Computed values

With ωB97X-D3(BJ), we obtain for the product complex of the gas-phase ligand exchange Cu(dmap)2 + AlH(CH3)2 → CuH(dmap) + Al(dmap)(CH3)2 (doublet; dmap: 1-dimethylamino-2-propoxide) a length of the Cu–O bond that is cleaved in the reaction of 1.96 angstrom, a MBO of the Cu–O bond that breaks in the reaction of 0.36, a length of the Al–H bond that is cleaved in the reaction of 4.27 angstrom, a MBO of the Al–H bond that breaks in the reaction of 0.00, a distance between the Cu and H atoms that become bonded in the reaction of 1.54 angstrom and a copper-hydrogen bond order from Mayer analysis for the bond that the reaction forms of 0.97.